compound & space group & theory & result \\
\hline
ReCr$_3$Si$_4$ & R3 & GGA-PBE & theoretical band-gap energy 0.00 eV \\
In5GaAs6 & P3m1 & GGA-PBE & calculated density 5.279 g/cm^3; mean nearest-neighbour distance 2.630 Å; unit-cell edge length a 4.316 Å; c-axis lattice parameter 21.32 Å; mean distance between the arsenic site and the 4 closest atoms 2.651 Å \\
Si3C2Ge & Pm & r²SCAN+rVV10 & electronic density of states near the Fermi level (within about 0.4 eV) 0.113 states/eV per atom \\
MnCu$_2$O$_4$ & Imma & PBE+U & largest single-site spin moment (m$_{max}$) 4.000 Bohr magnetons \\